DFT results

Rb17Na6InAl8F48 (space group Fm-3m) was studied in r²SCAN, where its self-trapping energy E_ST of a hole equals 1.64 eV and its self-trapped hole level depth equals 3.27 eV.

Within r2SCAN+rVV10, Li18(AsO5)(AsO4)5 (space group P1, #1) is found to have a self-trapping energy E_ST of a hole of 1.47 eV and a self-trapped hole level depth of 2.98 eV.

CaAcAlHfO6 (space group Pc, #7) was studied in r²SCAN, where its self-trapping energy E_ST of a hole equals 0.57 eV and its self-trapped hole level depth equals 1.64 eV.

Pb2Si23O47(O2) (space group P1, #1) was studied in r²SCAN, where its self-trapping energy E_ST of a hole equals 2.07 eV and its self-trapped hole level depth equals 3.70 eV.